First-principles data

- RhGeSb (P21/c): r2SCAN meta-GGA average interband ε₂ between 800 and 2500 nm 33
- Ba3Pd3Zn2 intermetallic (Cmcm, orthorhombic): r2SCAN meta-GGA orbital-resolved DOS at EF for Ba 5d (eV⁻¹ per Ba atom) 0.56, orbital-resolved DOS at EF for Pd 4d (eV⁻¹ per Pd atom) 0.099, orbital-resolved DOS at EF for Zn 3d (eV⁻¹ per Zn atom) 0.005
- C20H12ClO2PS (P-1, triclinic): r2SCAN+rVV10 EFG tensor eigenvalue Vzz for Cl 22.3 ×10²¹ V/m², EFG asymmetry (Cl) 0.08, Cl NQCC (absolute value) 44.1 MHz, highest pure quadrupole resonance frequency of chlorine 22.1 MHz
- Ti4Te5S (C2/m, monoclinic): r2SCAN meta-GGA average interband ε₂ between 800 and 2500 nm 24
- Y2Ni4Ge3Sb (P-4m2, tetragonal): r2SCAN meta-GGA incompressibility 125 GPa
- Tl2NpI4Br2 (C2/m, monoclinic): r2SCAN+rVV10 splitting between the top valence band and the next same-spin band 0.00 eV
- LaGeS3 (P21/c, monoclinic): r2SCAN meta-GGA electron effective mass 1.40 m_e
- HfNbMo intermetallic (Imma, orthorhombic): r2SCAN meta-GGA electron occupation of the 5d subshell per hafnium atom 2.8, occupied Hf 5d band center relative to the Fermi level -1.25 eV, electron occupation of the 4d subshell per niobium atom 4.3, occupied Nb 4d band center relative to the Fermi level -1.73 eV, electron occupation of the 4d subshell per molybdenum atom 5.3, occupied Mo 4d band center relative to the Fermi level -1.84 eV
- Pd2PtCu2Au2 intermetallic (C2/m, monoclinic): r2SCAN meta-GGA elastic constant C46 3.3 GPa
- Y2Ni2SiC (Immm, orthorhombic): r2SCAN meta-GGA ε′(633 nm) 6.2, imaginary part of the dielectric constant at a wavelength of 633 nm 11
- Sr2Zn3In6 intermetallic (P-62m, hexagonal): r2SCAN meta-GGA EFG tensor eigenvalue Vzz for Sr -0.52 ×10²¹ V/m², EFG asymmetry (Sr) 0.00, Sr NQCC (absolute value) 3.87 MHz, highest pure quadrupole resonance frequency of strontium 0.645 MHz, EFG tensor eigenvalue Vzz for Zn 1.90 ×10²¹ V/m², EFG asymmetry (Zn) 0.10
- LiBaH3 (barium lithium hydride) (Pm-3m, cubic): r2SCAN meta-GGA incompressibility 39 GPa